{"formula": "Cs2W(O2)4 (cesium tetraperoxotungstate)", "sg": "P2_1/c, #14", "xc": "r2SCAN+rVV10", "DOS effective mass of electrons m_de [m0]": 12.14, "hole density-of-states effective mass [m0]": 17.67, "minimum interband spacing to the next-higher band over near-edge electron states [eV]": 0.00, "effective electron mass m_n* in the direction of lowest mass [m0]": 11.38, "abs(E_c↑ − E_c↓) [eV]": 0.00, "energy of the next band above the CBM at the same k-point, relative to the CBM [eV]": 0.01}
{"formula": "Cs2ZrO3 (caesium zirconate)", "sg": "Cmcm, #63", "xc": "HSE06 hybrid DFT", "formation enthalpy [eV/atom]": -2.49}
{"formula": "Sr3Ga2O6", "sg": "R-3c, #167", "xc": "r2SCAN meta-GGA", "shear modulus μ [GPa]": 37, "Young's modulus (Y) [GPa]": 98}
{"formula": "Ca2PN3", "sg": "Cmc2_1, #36", "xc": "r2SCAN meta-GGA", "formation enthalpy [eV/atom]": -1.23}
{"formula": "PbLa2Te4", "sg": "I-42d, #122", "xc": "r2SCAN+rVV10", "ρ [g/cm³]": 7.18, "formation energy ΔE_cp relative to the most competing phases [meV atom⁻¹]": 32, "cohesive energy of the solid [eV/atom]": 4.51}
{"formula": "LiNi3AlO5", "sg": "Cm, #8", "xc": "r2SCAN+U", "site magnetic moment (max.) [Bohr magnetons]": 1.66, "saturation magnetization [T]": 0.00, "magnetic energy difference ΔE = E_other − E_FM (lowest-energy other order) [meV per magnetic atom]": -78}
{"formula": "BaMg12", "sg": "I4/mmm", "xc": "r2SCAN+rVV10", "B_0 [GPa]": 35}
{"formula": "CdAs2 (cadmium diarsenide)", "sg": "I4_122, #98", "measured": "band gap = 1.0 eV (approximate value, crystalline)", "xc": "DD-RSH-CAM with spin-orbit coupling", "theoretical band gap E_g [eV]": 0.92}
{"formula": "Zn4Te3Se", "sg": "Pmm2, #25", "xc": "HSE06 hybrid DFT", "theoretical lowest direct bandgap [eV]": 2.05, "theoretical E_g (with SOC) [eV]": 1.81}
{"formula": "Al5C3N(0001) slab", "sg": "P6_3mc, #186", "xc": "r2SCAN meta-GGA", "remark": "may be polar", "E_surf [J/m²]": 1.33}
{"formula": "Cd24Zn7RuO32", "sg": "Cm, #8", "xc": "r2SCAN meta-GGA", "ρ [g/cm³]": 6.45, "formation energy ΔE_cp relative to the most competing phases [meV atom⁻¹]": 92, "cohesive energy of the solid [eV/atom]": 3.32, "DOS(E_F) [per eV per atom]": 0.03}
{"formula": "Mg32Si15Bi", "sg": "Im-3m", "xc": "r2SCANh", "V/N [A^3/atom]": 21.5}